compound	space group	theory	result
AgInTeSe	I212121	r²SCAN+rVV10	centre of gravity of the occupied Te 5s states with respect to the top of the valence band -11.12 eV; electron occupation of the 5p subshell per tellurium atom 4.5; centre of gravity of the occupied Te 5p states with respect to the top of the valence band -2.49 eV; electron occupation of the 4p subshell per selenium atom 4.7; centre of gravity of the occupied Se 4p states with respect to the top of the valence band -2.91 eV
Cs3LaBi2Te6	C2/m	r²SCAN+rVV10	centre of gravity of the occupied Bi 6s states with respect to the top of the valence band -10.07 eV; electron occupation of the 6p subshell per bismuth atom 2.5; electron occupation of the 5s subshell per tellurium atom 1.8; centre of gravity of the occupied Te 5s states with respect to the top of the valence band -9.64 eV; electron occupation of the 5p subshell per tellurium atom 4.7; centre of gravity of the occupied Te 5p states with respect to the top of the valence band -1.08 eV
RbKNbCl6	P-31c	r²SCAN+rVV10	centre of gravity of the occupied Cl 3p states with respect to the top of the valence band -3.75 eV
Cs2YCuI6	C2/m	r²SCAN+rVV10	centre of gravity of the occupied I 5p states with respect to the top of the valence band -2.27 eV
CsLi3Pb4Cl12	Im-3	r²SCAN+rVV10	centre of gravity of the occupied Cl 3p states with respect to the top of the valence band -2.47 eV
NaAlTeS	Cc	r²SCAN+rVV10	centre of gravity of the occupied S 3p states with respect to the top of the valence band -2.40 eV
K2SrNpSe4	P2/m	r²SCAN+rVV10	centre of gravity of the occupied Se 4p states with respect to the top of the valence band -1.33 eV
vacancy-ordered double perovskite Rb2TeCl6	Fm-3m	r²SCAN+rVV10	centre of gravity of the occupied Cl 3p states with respect to the top of the valence band -2.23 eV
Ra2Cu2NpSe5	C2/m	r²SCAN+rVV10	centre of gravity of the occupied Se 4p states with respect to the top of the valence band -2.73 eV
Cs2TlBiBr6	P2_1/c	r²SCAN+rVV10	centre of gravity of the occupied Bi 6s states with respect to the top of the valence band -10.16 eV; electron occupation of the 6p subshell per bismuth atom 2.0; electron occupation of the 4p subshell per bromine atom 5.5; centre of gravity of the occupied Br 4p states with respect to the top of the valence band -2.18 eV
RbLuMnS3	Cmcm	r²SCAN+rVV10	centre of gravity of the occupied Mn 3d states with respect to the top of the valence band -2.40 eV; electron occupation of the 3p subshell per sulfur atom 4.9; centre of gravity of the occupied S 3p states with respect to the top of the valence band -2.43 eV
LiCa2LaTe4	P2/m	r²SCAN+rVV10	centre of gravity of the occupied Te 5p states with respect to the top of the valence band -1.63 eV
K4Tl2S5	P-1	r²SCAN+rVV10	centre of gravity of the occupied S 3p states with respect to the top of the valence band -1.25 eV
Y(SH)2Cl	P21/m	r²SCAN+rVV10	centre of gravity of the occupied Cl 3p states with respect to the top of the valence band -2.84 eV
CdGa2TeSe3	P1	r²SCAN+rVV10	centre of gravity of the occupied Te 5s states with respect to the top of the valence band -10.47 eV; electron occupation of the 5p subshell per tellurium atom 4.4; centre of gravity of the occupied Te 5p states with respect to the top of the valence band -1.87 eV; electron occupation of the 4p subshell per selenium atom 4.6; centre of gravity of the occupied Se 4p states with respect to the top of the valence band -2.38 eV
TlPt2Se3	P-3m1	r²SCAN	centre of gravity of the occupied Se 4p states with respect to the top of the valence band -3.48 eV